Simulation summary

InSnGaF6 (space group P3) by HSE06+BSE => binding energy E_b of the lowest-energy direct exciton 0.570 eV, excitation energy of the lowest-lying bright excitonic state 3.451 eV, refractive index at 589 nm including excitonic effects 2.072
zinc titanium fluoride (ZnTiF6) (space group No. 225), +3% biaxial strain in the (001) plane by HSE06+BSE => binding energy E_b of the lowest-energy direct exciton 2.929 eV, excitation energy of the lowest-lying bright excitonic state 4.564 eV, refractive index at 589 nm including excitonic effects 1.604
strontium hafnium oxide (SrHfO3) (space group No. 63) by HSE06+BSE => binding energy E_b of the lowest-energy direct exciton 0.449 eV, refractive index at 589 nm including excitonic effects 2.101
ZrBaAs2O8 (space group No. 164) by HSE06+BSE => binding energy E_b of the lowest-energy direct exciton 0.813 eV, excitation energy of the lowest-lying bright excitonic state 4.935 eV, refractive index at 589 nm including excitonic effects 1.876
KHS (space group No. 11) by G0W0+BSE => binding energy E_b of the lowest-energy direct exciton 0.727 eV, excitation energy of the lowest-lying bright excitonic state 5.206 eV, refractive index at 589 nm including excitonic effects 1.762
indium tantalum fluoride (InTaF6) (space group No. 166) by G0W0+BSE => binding energy E_b of the lowest-energy direct exciton 1.177 eV, excitation energy of the lowest-lying bright excitonic state 6.627 eV, refractive index at 589 nm including excitonic effects 1.646
RbNCO (space group No. 160) by HSE06+BSE => binding energy E_b of the lowest-energy direct exciton 2.313 eV, excitation energy of the lowest-lying bright excitonic state 3.563 eV, refractive index at 589 nm including excitonic effects 1.549
rubidium lithium oxide (RbLiO) (space group No. 216) by HSE06+BSE => binding energy E_b of the lowest-energy direct exciton 0.711 eV, excitation energy of the lowest-lying bright excitonic state 2.891 eV, strong optical absorption onset E_onset at 10 μm⁻¹ 2.720 eV, reflectance R at λ = 589 nm 13.71 %, real part of the complex refractive index at 589 nm 2.176
LiC2HO2 (space group No. 2) by HSE06+BSE => binding energy E_b of the lowest-energy direct exciton 2.685 eV
N (space group No. 194), +4.5% uniaxial strain along [11-20] by HSE06+BSE => binding energy E_b of the lowest-energy direct exciton 6.190 eV, excitation energy of the lowest-lying bright excitonic state 7.441 eV, refractive index at 589 nm including excitonic effects 1.389; vs observed: unstrained N2 (solid): refractive index 1.22 (4 K)
calcium tantalum niobium oxide (CaTaNbO6) (space group No. 8) by G0W0+BSE => binding energy E_b of the lowest-energy direct exciton 1.168 eV, excitation energy of the lowest-lying bright excitonic state 5.480 eV, refractive index at 589 nm including excitonic effects 2.000
SbN9 (space group R-3), at 2 GPa by G0W0+BSE => binding energy E_b of the lowest-energy direct exciton 0.811 eV, refractive index at 589 nm including excitonic effects 2.153
beta-Y2Si2O7 by HSE06+BSE => binding energy E_b of the lowest-energy direct exciton 0.677 eV, refractive index at 589 nm including excitonic effects 1.821; vs observed: Y2Si2O7 (phase not stated): refractive index 1.731 (at 589 nm, least principal value)
alpha-cristobalite SiO2 (space group No. 92) by HSE06+BSE => binding energy E_b of the lowest-energy direct exciton 1.204 eV, refractive index at 589 nm including excitonic effects 1.551; vs observed: refractive index 1.487 (low-cristobalite, at 589 nm, 298 K, synthetic, mean index, white light, immersion); SiO2 (α-quartz, P3121): exciton binding energy 0.6 eV (single crystal, approximate, absorption edge minus first exciton peak)
β-Mo2HfO8 (space group No. 15) by HSE06+BSE => binding energy E_b of the lowest-energy direct exciton 0.946 eV, excitation energy of the lowest-lying bright excitonic state 3.936 eV, refractive index at 589 nm including excitonic effects 2.299
BaBiSbO6 (space group P312) by HSE06+BSE => binding energy E_b of the lowest-energy direct exciton 0.847 eV, excitation energy of the lowest-lying bright excitonic state 2.812 eV
LuHf2NbO8 (space group I-4) by HSE06+BSE (remark: doubtful) => binding energy E_b of the lowest-energy direct exciton 0.669 eV, excitation energy of the lowest-lying bright excitonic state 4.425 eV, refractive index at 589 nm including excitonic effects 2.262
strontium vanadium oxide (SrV2O6) (space group No. 12) by HSE06+BSE => binding energy E_b of the lowest-energy direct exciton 1.313 eV, excitation energy of the lowest-lying bright excitonic state 3.361 eV, refractive index at 589 nm including excitonic effects 2.337
HfSi3O8 (space group No. 12) by HSE06+BSE => binding energy E_b of the lowest-energy direct exciton 0.651 eV, refractive index at 589 nm including excitonic effects 1.909
NaLiCdI4 (space group P2/m) by HSE06+BSE (remark: doubtful: the k-points may have missed a band edge, or a crossing of bands) => binding energy E_b of the lowest-energy direct exciton 0.589 eV
scandium zirconium tantalum oxide (ScZrTaO6) (space group No. 102) by HSE06+BSE => binding energy E_b of the lowest-energy direct exciton 0.459 eV, refractive index at 589 nm including excitonic effects 2.284
LuSeO3F (space group No. 11) by HSE06+BSE (remark: doubtful) => binding energy E_b of the lowest-energy direct exciton 1.410 eV, excitation energy of the lowest-lying bright excitonic state 4.249 eV, refractive index at 589 nm including excitonic effects 1.822
Li6SbO5I (space group No. 216) by HSE06+BSE => binding energy E_b of the lowest-energy direct exciton 0.665 eV, excitation energy of the lowest-lying bright excitonic state 3.190 eV, refractive index at 589 nm including excitonic effects 2.003
CdI2-type SiS2, at 3 GPa by HSE06+BSE => binding energy E_b of the lowest-energy direct exciton 0.239 eV, refractive index at 589 nm including excitonic effects 2.895
ordered SrZr0.5Ti0.5O3 (space group No. 6) by HSE06+BSE => binding energy E_b of the lowest-energy direct exciton 1.892 eV, excitation energy of the lowest-lying bright excitonic state 4.032 eV, refractive index at 589 nm including excitonic effects 1.940
CaSO4 (space group No. 31) by HSE06+BSE => binding energy E_b of the lowest-energy direct exciton 1.430 eV, excitation energy of the lowest-lying bright excitonic state 6.876 eV, refractive index at 589 nm including excitonic effects 1.646; vs observed: CaSO4 (Cmcm): refractive index 1.57 (anhydrous)
K2CaCl4 (space group C2/m) by HSE06+BSE => binding energy E_b of the lowest-energy direct exciton 1.079 eV, excitation energy of the lowest-lying bright excitonic state 5.430 eV, refractive index at 589 nm including excitonic effects 1.755
Rb2LiAlF6 (space group P-3m1) by HSE06+BSE => binding energy E_b of the lowest-energy direct exciton 1.677 eV, refractive index at 589 nm including excitonic effects 1.454
cesium lithium aluminum chloride (Cs2LiAlCl6) (space group No. 225), +0.75% biaxial strain in the (111) plane by HSE06+BSE => binding energy E_b of the lowest-energy direct exciton 0.879 eV, refractive index at 589 nm including excitonic effects 1.865
beta-BeO, +2.4% biaxial strain in the (001) plane by HSE06+BSE => binding energy E_b of the lowest-energy direct exciton 0.717 eV, refractive index at 589 nm including excitonic effects 1.758; vs observed: unstrained BeO (bromellite (wurtzite type), P63mc): refractive index 1.719 (at 589 nm); unstrained BeO (wurtzite, P63mc): exciton binding energy 175 meV, or 0.175 eV
M'-TaYO4 (space group No. 13), -1% biaxial strain in the (100) plane by HSE06+BSE => binding energy E_b of the lowest-energy direct exciton 1.125 eV, refractive index at 589 nm including excitonic effects 2.193
AlSCl (space group No. 156) by HSE06+BSE => binding energy E_b of the lowest-energy direct exciton 0.758 eV, excitation energy of the lowest-lying bright excitonic state 4.569 eV, refractive index at 589 nm including excitonic effects 2.036